2H-GaAs by PBE -> calculated gap between filled and empty levels 0.152 eV
YTi3O6 in #146 by PBE -> largest spin moment on one atom 0.799 μB, energy of mixing from Y2O3 and Ti2O3 in the R-3c structure 77.30 meV/atom
PtCuSn2 in #164, (11-20) surface plane, 8.2 Å film by PBEsol -> mean distance to the nearest neighbour 2.632 Å, distance between the film's outermost nuclei 6.130 Å, shortest distance between two atoms 2.614 Å
Hf2TiCN2 in Imm2, neutral C-on-N antisite (site 2 of 2), 30-atom cell by PBE -> density of states within about 0.4 eV of the Fermi level 0.294 states/eV per atom
PdAu in R-3m, Pt substituting for Au, 1 in 16 by MACE-MPA-0 (machine-learned potential) -> substitution energy 0.21 eV
Zr2CuSe4 in Fd-3m by PBEsol -> density of states within about 0.4 eV of the Fermi level 0.377 states/eV per atom
alpha-NaVO3 in #15, (001) surface plane, 11.1 Å film by PBEsol -> surface energy 0.44 J/m2
Sc2GaAlO6 in R3, Sn substituting for Ga, 1 in 4 by r2SCAN -> substitution energy 2.98 eV